DFT results

DFT-LDA gives the MnAgAl2 (110) surface (P4/mmm) (7.9 Å film) (remark: doubtful: it includes the strain energy of another functional's geometry) a surface energy of 1.9 J/m².
DFT (PBEsol) predicts that the Hf5AlPb2 (101) surface (I4/mcm) (4.9 Å film) has a surface energy of 1.5 J/m².
r²SCAN+D3(BJ) predicts that a neutral V_Mg center (site 3 of 3) in Mg2ZnO3 (Cmmm) (48-atom cell) (remark: doubtful) has a net spin moment of the cell of 0.438 μB and a largest spin moment on one atom of 0.041 μB.
HISS predicts that the VRh2Pt (100) surface (Ama2) (6.5 Å film) has a density of states within about 0.2 eV of the Fermi level of 0.680 states/eV per atom.
HSE06 hybrid DFT predicts that a Mo_Si center in K2NiF4-type Ca2SiO4 (I4/mmm) (1 in 5) (remark: doubtful: it includes the strain energy of another functional's geometry) has a substitution energy of 3.7 eV.
HSE12 gives a K_Ba center in cubic perovskite BaMoO3 (25% K) a density of states within about 0.4 eV of the Fermi level of 0.275 states/eV per atom.
r2SCAN meta-GGA predicts that CaNbIr2Al (I-4m2) has a formation energy of -0.7 eV per atom.
AM05 predicts that P substituting for C in Cr2C (R-3m) (25% P) has a density of states within about 0.4 eV of the Fermi level of 0.826 states/eV per atom.
HSE06 hybrid DFT gives the ordered In0.4Al0.6P0.4As0.6 (100) surface (C2) (13.6 Å film) a theoretical band gap of 1.8 eV.
SOGGA predicts that the CoTi2Ge2 (100) surface (P4/mbm) (12.1 Å film) has a work function of 3.9 eV.
DFT (PBEsol) predicts that Sn substituting for Cr in LaCrO3 (R-3c) (1 in 8) (remark: doubtful: the moment doesn't fit the electron count, so bands are partly filled on this k-mesh) has a net spin moment of the cell of 3.292 μB and a largest spin moment on one atom of 2.683 μB.
HSE06 hybrid DFT gives a neutral V_Se center (site 1 of 3) in ordered Cd0.75Zn0.25Se0.75Te0.25 (Pm) (32-atom cell) a theoretical widest gap near the Fermi level of 2.054 eV and a theoretical gap between filled and empty levels of 2.054 eV.
MACE-MPA-0+D3(BJ) (machine-learned potential) gives double perovskite La2ZnPtO6 a formation energy of -2.4 eV per atom.
HSE06 hybrid DFT gives a neutral Sb vacancy (next to 2 Sn and 2 Zn) in ZnGaSnSb3 (Imm2) (30-atom cell) a density of states within about 0.4 eV of the Fermi level of 0.151 states/eV per atom.
MS-B86bl gives a neutral Sr_Ba center in Ba4SrSn3O12 (Im-3m) (40-atom cell) a density of states within about 0.4 eV of the Fermi level of 0.765 states/eV per atom.
HSE12s predicts that CaHgSn (P63mc) has a density of states within about 0.2 eV of the Fermi level of 0.105 states/eV per atom.